Calculated properties

At the r2SCAN+U shifted to the HSE06 gap level, CaNiO(AsO4) (space group P2_12_12_1, orthorhombic) shows a refractive index at long wavelengths of 2.08, an electronic permittivity of 4.34, a refractive index at 589 nm of 2.32, a birefringence at long wavelengths of 0.289, a birefringence at 589 nm of 0.512 and an onset of direct absorption at 1 per μm of 2.21 eV.
According to r2SCAN+rVV10 shifted to the HSE06 gap, Ba2InSbTe5 (space group Cmc2_1, orthorhombic) has a refractive index at long wavelengths of 3.17, an electronic permittivity of 10.1, a refractive index at 589 nm of 4.16, a birefringence at long wavelengths of 0.351, a birefringence at 589 nm of 1.373 and an onset of direct absorption at 1 per μm of 1.65 eV.
At the r2SCAN shifted to the HSE06 gap level, Cu2ZrSn2S5 (space group C2/m) shows a refractive index at long wavelengths of 3.50, an electronic permittivity of 12.2, a refractive index at 589 nm of 4.65, a birefringence at long wavelengths of 0.474, a birefringence at 589 nm of 1.265 and an onset of direct absorption at 1 per μm of 1.58 eV.
At the r2SCAN+rVV10 shifted to the HSE06 gap level, C11H13N5 (space group C2/c, monoclinic) shows a refractive index at long wavelengths of 1.85, an electronic permittivity of 3.41, a refractive index at 589 nm of 1.91, a birefringence at long wavelengths of 0.434, a birefringence at 589 nm of 0.513 and a Abbe number of 18.
At the r2SCAN+U shifted to the HSE06 gap level, Hf2MoO6 (space group P-1) shows a refractive index at long wavelengths of 2.34, an electronic permittivity of 5.48, a refractive index at 589 nm of 2.60, a birefringence at long wavelengths of 0.299, a birefringence at 589 nm of 0.767 and an onset of direct absorption at 1 per μm of 1.87 eV.
At the r2SCAN shifted to the HSE06 gap level, GePN3 (space group P2_1, monoclinic) shows a refractive index at long wavelengths of 2.03, an electronic permittivity of 4.10, a refractive index at 589 nm of 2.06, a birefringence at long wavelengths of 0.095, a birefringence at 589 nm of 0.107 and a Abbe number of 40.
According to r2SCAN shifted to the HSE06 gap, Ca2HfTiO6 (space group P2_1/c, monoclinic) has a refractive index at long wavelengths of 2.08, an electronic permittivity of 4.32, a refractive index at 589 nm of 2.13, a birefringence at long wavelengths of 0.010, a birefringence at 589 nm of 0.011 and a Abbe number of 28.
According to r2SCAN+rVV10 shifted to the HSE06 gap, Cs4Ta2S11 (space group Pca2_1, orthorhombic) has a refractive index at long wavelengths of 2.19, an electronic permittivity of 4.78, a refractive index at 589 nm of 2.32, a birefringence at long wavelengths of 0.065, a birefringence at 589 nm of 0.084 and an onset of direct absorption at 1 per μm of 2.80 eV.